Calculated properties

Ti diffusion along the coincidence interface of Cu(111) with two sheets of graphene, matched at 12:13 surface cells, rotated by 16.1°, graphene strained by -1.5% and -1.5%
functional: rev-vdW-DF2
remark: the same calculation in r2SCAN missed its lab check; an idealized interface
migration barrier of the pair of substitutional Ti and a vacancy on Cu sites (along [-101]): 0.54 eV
migration barrier of the pair of substitutional Ti and a vacancy on Cu sites (along [1-21]): 0.54 eV
migration barrier of the Ti interstitial or interstitialcy (along [-101]): 0.56 eV
migration barrier of the Ti interstitial or interstitialcy (along [1-21]): 0.56 eV

Ti diffusion along the coincidence interface of Cu(111) with Si-terminated 3C-SiC(111), matched at 13:9 surface cells, rotated by 13.9°, SiC strained by -1.4% and -1.4%
functional: RPBE
remark: the same calculation in r2SCAN missed its lab check; an idealized interface
migration barrier of the pair of substitutional Ti and a vacancy on Cu sites (along [-101]): 1.21 eV
migration barrier of the pair of substitutional Ti and a vacancy on Cu sites (along [1-21]): 1.21 eV